{"compound": "regular C-C bond with added H near the interface of SiO2 on the polar faces of 4H-SiC (model 4)", "system": "1.1 Å inside 4H-SiC from interface 1, SiO₂/4H-SiC on the (0001) Si face", "method": "HISS", "remark": "one site in one model; the passivant doesn't stay bonded at the defect; the defect moves or rebonds away from this site; the same calculation in HSE06 missed its lab check", "+1/0 CTL referenced to the 4H-SiC VBM [eV]": 1.83, "0/-1 CTL referenced to the 4H-SiC VBM [eV]": 2.67}